First-principles data

## β-Ga2O3:Ta (C2/m) with [Ta] = 3.2×10²¹ cm⁻³ (8.33% of the Ga sites), neutral dopant in a periodic supercell, site coordinated by 6 O, undoped r2SCAN lattice parameters, without SOC
TASK on r2SCAN geometries results
remark: not checked against measurements
calculated band gap of the pristine host: 4.060 eV

## hexagonal SiC (4H, P6₃mc) with 1.3×10²¹ N atoms/cm³ occupying 2.78% of the Si positions, r2SCAN cell dimensions of the dopant-free crystal, periodic neutral dopants, k site 4-fold coordinated by C, local point group m, spin-orbit effects excluded
HSE06 on r2SCAN geometries results
remark: not checked against measurements; another form is close in energy, and other methods may prefer it; the valence band edge is ill-defined
doping-induced shift of the lowest level of the split valence band edge (minority spin): -0.341 eV
spectral weight of the lowest-lying minority-spin level derived from the valence-band edge: 17 %
doping-induced shift of the second-lowest level of the split valence band edge (minority spin): 0.001 eV
spectral weight of the second-lowest VBM-derived level (minority spin): 48 %
shift on doping of the third-lowest level into which the valence band edge splits (minority spin): 0.671 eV
spectral weight of the third-lowest level into which the valence band edge splits (minority spin): 23 %

## molybdenum phosphide (P-6m2, #187), freestanding 0.56 nm (10-10) film, 4-atomic-layer slab, asymmetrically terminated, topmost layer P, 300 K, J ∥ [1-210]
PBEsol on rescaled r2SCAN geometries results
remark: not checked against measurements
width-normalized ballistic conductance at ΔE_F = -0.2 eV: 4.52 G₀/nm
width-normalized ballistic conductance at ΔE_F = -0.1 eV: 4.10 G₀/nm
width-normalized ballistic conductance at ΔE_F = +0.1 eV: 4.05 G₀/nm
width-normalized ballistic conductance at ΔE_F = +0.2 eV: 4.48 G₀/nm

## tetragonal (P42/nmc) HfO2 with Y on 6.25% of the cation sites, compensating vacancies on 1.56% of the O sites and uncompensated vacancies on 1.56% of the O sites, stress-free, one quasi-random Hf30Y2O62 cell
LDA results
remark: not checked against measurements; the tetragonal cell is distorted, and is tetragonal only on average
calculated energy gap (counting any defect levels): 1.23 eV

## an isolated pair of neutral Se and Sn atoms, lowest electronic state found, spin-unrestricted
scalar-relativistic r2SCAN results
total spin squared ⟨S²⟩ at an interatomic distance of 0.7 Å: 0.00
total spin squared ⟨S²⟩ at an interatomic distance of 0.8 Å: 0.00
total spin squared ⟨S²⟩ at an interatomic distance of 0.9 Å: 0.00
total spin squared ⟨S²⟩ at an interatomic distance of 1 Å: 0.00
total spin squared ⟨S²⟩ at an interatomic distance of 1.1 Å: 0.00
total spin squared ⟨S²⟩ at an interatomic distance of 1.2 Å: 0.00

## CoSi2 with an amorphous structure, amorphized by a melt-quench cycle
GGA-PBEsol results
remark: not fully relaxed; a learned potential made the glass
density of states at the Fermi level: 0.35 states/(eV atom)
energy above the Fm-3m crystal: 0.282 eV/atom

## single Ir atom adsorbed on the Ta(110) surface at a biaxial tensile strain of 1.5%
r2SCAN+rVV10 results
nearest-neighbour distance to Ta at the saddle point for the most facile hop: 2.40 angstrom
height above the topmost atom of the clean surface at the saddle point of the lowest-barrier hop: 1.79 angstrom
net atomic charge from Bader analysis at the saddle of the easiest hop: -1.16 e
magnitude of the adatom's Hirshfeld magnetic moment (spin only) at the easiest hop's transition state: 0.00 Bohr magnetons

## interstitial F in amorphous Ga-Zn-O with an Ga/Zn atomic ratio of 2/1, site where it relaxes to a fluoride ion in the -1 charge state, F coordinated to Ga (1.92 Å) and Zn (2.10 Å), Fermi level at the CBM, relative to ½F2
HISS results
remark: a learned potential made the glass; not checked against measurements; one site in one model
energy of formation for charge state -1: -4.20 eV

## reaction Ru(EtCp)2(g) + 7 N2H4(g) → Ru(s) + 14 HCN(g) + 16 H2(g)
rev-vdW-DF2 results
remark: this method missed its lab check, putting depositions too far uphill
ΔE_elec of reaction: 17.55 eV
Gibbs free energy of reaction at 200 °C and 1 bar partial pressure of each gas: -1.75 eV
Gibbs free energy of reaction at 300 °C and 1 bar partial pressure of each gas: -4.85 eV
Gibbs free energy of reaction at 400 °C and 1 bar partial pressure of each gas: -7.99 eV

## gaseous GeH3(iPr), name: isopropylgermane
ωB97M-V//ωB97X-D3(BJ) results
C 2p weight in the hole orbital created by vertical ionization: 49 %
H 1s weight in the hole orbital created by vertical ionization: 26 %
Ge 4p weight in the hole orbital created by vertical ionization: 22 %
RMS radius of the orbital vacated by vertical ionization: 1.9 angstrom

## gaseous MoOBr⁻, triplet, anion of: bromooxomolybdenum
PBE0-D3(BJ)//ωB97X-D3(BJ) results
remark: a ground state's spin is unsure
ΔE_el(triplet → quintet): -0.15 eV

## amorphous In-Ga-Zn-O (In:Ga:Zn = 4:2:3), Ga atom (bonded to 5 O; 3.73 Å from the defect) at an O vacancy (charge +2; the missing O was bonded to 2 In and 2 Zn; nearest metals In at 2.2 Å, Zn at 2.3 Å, Zn at 2.4 Å, In at 2.5 Å and In at 3.4 Å)
r²SCAN results
remark: not checked against measurements; a learned potential made the glass; without the cell's charged background, about 0.2 eV higher per unit of positive charge; with the core hole its sign may differ
Ga 1s BE shift (initial state only) vs. mean Ga BE of the defect-free film: 0.47 eV
initial-state ΔBE(Ga 1s) vs. the same atom without the defect: 0.30 eV

## adsorbate-free m-HfO2(001), etch step Br2(g) → Br (on 1 Hf and 1 O) + Br (on 2 Hf) (Br2 breaking its Br-Br bond), surface area of 1.06 nm² per cell
r2SCAN+rVV10 results
remark: the saddle covers only a later part of the step; the surface is metastable, as it has a lower form
Bader charge of the reacting Hf at the TS: 2.65 e
Bader charge of the reacting O at the TS: -1.03 e

## gallium arsenide (F-43m, #216), arsenic recoil atom, primary knock-on atom with 4 bonds to Ga, initial kinetic energy 14.3 eV, directed along [0.75 0.4 1], 54° from head-on with a bonded neighbor, aimed 1.3 Å wide of the As atom 3.8 Å ahead, one 144-atom simulation at 0 K
HSE06 on r2SCAN geometries results
remark: not checked against measurements
E_stored (relaxed defect configuration): 2.72 eV

## splitting of the Ge-Ge bond by HF under aqueous conditions in the GeH(GeH3)(OH)-GeH3 cluster representing germanium, 3 additional explicit water molecules, 1 M etchant, direct pathway without adduct formation
ωB97M-V/SMD//B3LYP-D4 results
remark: this method missed its lab check; the change with temperature is unreliable; ωB97M-V's barriers for Ge and SiGe are far above those from measured etch rates
maximum Gibbs energy rise from the reactants or any minimum to a later transition state at 80 °C: 143.6 kJ/mol
per-bond log10 TST rate (rate in s⁻¹) for 1 M etchant at T = 80 °C: -8.4

## N2H4 adsorbed on Si(100)-(2×1), with one NH2 and one H on each dimer, and every NH2 on the same side of the row, coverage 0.85 per nm², intact
RPBE-D3//r2SCAN+rVV10 results
remark: not checked against measurements
E_ad (negative values indicate attraction to the surface): -0.44 eV

## otherwise H-covered 4H-SiC(11-20), reaction Cl* + H* → HCl(g) (recombinative desorption) at two bonded surface atoms (Si-Cl and C-H), 1.07 nm² cell
rev-vdW-DF2//r2SCAN+rVV10 results
remark: not checked against measurements
reaction energy with products at infinite separation: 3.82 eV

## amorphous In-Ga-Zn oxide (In:Ga:Zn = 1:3:6), Zn atom (with a share of the trapped electrons; neighbours O at 1.95, 1.96 and 2.37 Å; nearest metal Zn at 2.58 Å; 3.72 Å from the defect) at an O vacancy holding one H (charge -1; as H on metal; the missing O was bonded to 2 Ga and 2 Zn; nearest metals Ga at 1.8 Å, Ga at 2.2 Å, Zn at 2.4 Å, Zn at 2.6 Å and Zn at 2.9 Å)
r²SCAN results
remark: a learned potential made the glass; metals trap two of the electrons, and in HSE06 such forms are almost never as stable as charge +1
s-electron gain inside the atomic sphere vs. the same atom with no defect: 0.07

## reaction Ta(CH3NCH2)(N(CH3)2)4* → Ta(N(CH3)2)4* + CH3NCH2* on Si-terminated TaSi2(10-12)
r2SCAN+rVV10//rev-vdW-DF2 results
remark: this method puts whole depositions too far uphill
ΔE_r (each adsorbed species calculated separately): -1.41 eV

## N vacancy with added O near the interface of SiO2 on the polar faces of GaN, interface 1 (SiO2 on Ga-polar GaN(0001)), 1.3 Å into the GaN
r²SCAN results
remark: one site in one model; the defect moves or rebonds away from this site; includes a wider rearrangement of the stack; its rebonding leaves an atom further out short of a bond; not checked against measurements
E_b vs. free O atom (E_F = E_V of GaN, positive when bound): 4.78 eV
BE w.r.t. free O atom (positive = bound, midgap E_F in GaN): 7.14 eV

## hydrogenated a-SiCN containing 21 atom % H (Si46N32C26H28 supercell), reaction Si-N + HF → Si-F + H-N of one molecule with one Si-N bond, N bound to 3 Si is displaced from Si with 2 N and 2 C ligands, at a single representative 1.73 Å bond forming Si–N–Si angles of 121° and 122°
r2SCAN+rVV10 results
remark: the glass is a bond-switching model; this glass's gap and easiest reactions may be those of defects; the highest of 2 saddles; rough, as the saddle's unstable mode wasn't resolved; the attacked bond doesn't fully break
ΔZPE‡ relative to the separated gas molecule and glass host: 0.09 eV

## polar orthorhombic (Pca21) HfO2 with Lu on 6.25% of the cation sites and Ta on 6.25% of the cation sites, stress-free, one quasi-random Hf28Lu2Ta2O64 cell, lowest unconstrained path found for polarization reversal in 32 formula units
r2SCAN+rVV10 results
cell volume per cation at the saddle point: 32.90 Å^3
calculated energy gap (at the transition state): 4.15 eV

## TiN(111) with a mixed O/OH termination (O:OH = 2:1) filling all sites of the next N layer, N atom (in H5N2, which has no bond to the surface; bonded to 2 H and N; donating an H bond to O) of reacted N2H4 (turned into H5N2 (with H from the slab, with no bond to the surface)), coverage = 1.08/nm2
r2SCAN on r2SCAN+rVV10 geometries results
remark: an idealized termination; other products may be lower
ground-state Bader charge of N: -0.79 e

## a parallel bilayer of CdBr2 on InSe in AbbA CaB stacking, sites lettered from the bottom, anions in capitals, strained to a common lattice
r2SCAN+rVV10 results
remark: not checked against measurements
calculated energy gap: 1.99 eV

## hydrogen-passivated (2×1) reconstruction of the silicon (001) surface, outside the reaction site, reaction Ge2H5* → GeH* + GeH4(g) (elimination from an adsorbed fragment; the group's GeH3 leaves with one of its own H atoms) at the two atoms of one dimer (Ge-Ge2H5 and Ge-H), A = 2.36 nm² per surface cell
r2SCAN+rVV10 results
remark: the saddle covers only part of the step
TS distance between the Ge and H atoms that become bonded: 1.81 angstrom
TS bond length of the Ge–Ge bond that is cleaved: 2.56 angstrom
d(Ge–H) at the TS (bond cleaved): 1.73 angstrom
lower bound on ν‡ (imaginary mode, absolute value): 259 cm-1

## hydroxylated anatase TiO2(001), with 4.7 terminal OH per nm², C atom (bonded to 3 H and C; 2.1 Å above the adsorbate-free surface's top heavy atom) of intact adsorbed iPrOH, coverage 0.78 per nm²
r2SCAN on r2SCAN+rVV10 geometries results
remark: the real surface's full reconstruction is left out
ground-state Bader charge of C: 0.00 e
net Bader charge of the core-ionized carbon atom, core-hole charge included: -1.11 e
Bader electrons gained by the adsorbate upon core-hole creation (overestimates the charge transfer): 0.09

## molybdenum substituted for niobium at the 180° domain wall on the (11-20) plane of LiNbO3 (space group R3c), Y-wall, charge state +1, defect site (0.5, 0.5, 0.5) in rhombohedral coordinates of the non-polar reference structure, 82 Å² wall area per defect
PBEsol on r2SCAN+rVV10 geometries results
remark: not checked against measurements
energy barrier for moving the defect-free domain wall over the same wall area: 0.172 eV

## SiMe3(NHSiMe3) adsorbed on bare θ-TaN(0001), ending in Ta, non-dissociative adsorption, θ = 1.12 nm⁻²
vdW-DF2 results
remark: the same calculation in r2SCAN+rVV10 missed its lab check; the surface is metastable, as it has a lower form; at best metastable, as a reacted form is lower in r2SCAN+rVV10
E_ad (negative values indicate attraction to the surface): -0.55 eV

## bare β-Si3N4 (0001) surface, surface Si atom (bonded to 3 N, and to O of the adsorbate; 0.2 Å below the adsorbate-free surface's top heavy atom) beside reacted O3 (split into O (on Si) and O2 (on N and Si)), coverage = 0.67/nm2
r2SCAN on r2SCAN+rVV10 geometries results
remark: the surface is metastable, as it has a lower form; other products may be lower
ground-state Bader charge of Si: 3.07 e
net Bader charge of the core-ionized silicon atom, core-hole charge included: 3.03 e

## amorphous sp²-BN, reaction B-N + HF → B-F + H-N of one molecule with one B-N bond, one bond chosen for a low-lying TS, d(B–N) = 1.46 Å, ∠B–N–B = 95° and 139° from this bond, 3 N on the attacked B, 3 B on the leaving N
rev-vdW-DF2 on r2SCAN+rVV10 geometries results
remark: not checked against measurements; the glass is a bond-switching model
reactant complex energy with respect to the isolated molecule and the empty glass: -0.56 eV

## a-Ga-Zn-O (cation ratio Ga:Zn = 1:2), O atom (bonded to 1 Ga and 2 Zn; 3.46 Å from the defect) at interstitial H (charge +1; as a hydroxyl; nearest metals Zn at 2.5 Å, Zn at 2.7 Å, Zn at 2.8 Å, Ga at 2.8 Å and Ga at 3.1 Å)
r²SCAN results
remark: such values missed their lab check; a learned potential made the glass; includes a lasting rearrangement of the glass
C_Q (e²qQ/h) of ¹⁷O: 3.08 MHz
EFG asymmetry parameter η: 0.76

## reaction Rh(cyclo[CH2CHCHCHCHCH])(EtCp)* → Rh(EtCp)* + cyclo[CH2CHCHCHCHCH]* on Rh(211)
harmonic transition-state theory on RPBE//rev-vdW-DF2 results
log10 of the backward rate constant in site⁻¹ s⁻¹ at 300 °C and unit coverages: 6.2